First-principles data

Cu4Al2InBS8 [C2] by hybrid DFT (HSE06) => onset of the high-absorption region (α ≥ 10/μm) 3.709 eV, power reflection coefficient at 589 nm 18.51 %, refractive index at a wavelength of 589 nm 2.510, imaginary refractive index (589 nm) 0.000, refractive index at a wavelength of 193 nm 2.599, imaginary refractive index (193 nm) 1.100
TiCoAl [Cmcm], (001) surface, 8.0 Å film by mBEEF => near-Fermi-level density of states (DOS, window half-width ≈ 0.2 eV) 0.785 states/eV per atom
SrAg2Al3 [P6/mmm, no. 191], Au incorporated on the Ag sublattice (Au_Ag), 1 in every 12 substituted by OFR2 => near-Fermi-level density of states (DOS, window half-width ≈ 0.4 eV) 0.283 states/eV per atom
WMo2Se2Te4 [P-6m2, no. 187], neutral Mo on the W site (Mo_W), 36-atom supercell, referenced to the pure elements by OFR2 (remark: doubtful: it includes the strain energy of another functional's geometry) => formation energy -0.45 eV
Mg2Au9Ag [P4/mmm, no. 123] by rev-vdW-DF2 => near-Fermi-level density of states (DOS, window half-width ≈ 0.4 eV) 0.295 states/eV per atom
Ti2MoGa2 [P4/mbm, no. 127] by HSEsol => near-Fermi-level density of states (DOS, window half-width ≈ 0.4 eV) 0.466 states/eV per atom
Ta2CrMo2Fe [C2/m, no. 12] by DFT (r2SCAN) (remark: doubtful) => formation enthalpy 0.05 eV/atom
CsHSe (010) [P21/m, no. 11], thickness t = 11.1 Å by DFT (r2SCAN) => valence band maximum below the vacuum level 4.49 eV
Sr2LuBiO6 [R-3, no. 148], Sn incorporated on the Bi sublattice (Sn_Bi), 1 in every 4 substituted by revTPSS => calculated maximum bandgap in the neighbourhood of the Fermi energy 2.032 eV, calculated highest occupied to lowest unoccupied eigenvalue gap 0.000 eV
Pb2CdSTe2 (11-20) [P-3m1, no. 164], thickness t = 6.5 Å by HSEsol => E_vac − E_CBM 3.97 eV
HfTi2Sb (001) [Cmcm, no. 63], thickness t = 3.9 Å by r²SCAN+SOC => near-Fermi-level density of states (DOS, window half-width ≈ 0.2 eV) 1.623 states/eV per atom
BeAl6P2As5 [C2, no. 5], two widely spaced dopants by r²SCAN+D3(BJ) (remark: doubtful: it includes the strain energy of another functional's geometry) => pair interaction energy E_int (negative values indicate attraction) -0.176 eV